According to HSE06 on r2SCAN geometries, β-Ga2O3 (C2/m) with Ti on 8.33% of the Ga sites (3.2×10²¹ cm⁻³) (periodic array of neutral dopants, site beside 6 O, at the undoped r2SCAN lattice, no spin-orbit coupling) (remark: not checked against measurements) has a share of the conduction band edge on Ti of 1.4 % and a spin splitting of the conduction band edge (minority minus majority) of 0.005 eV.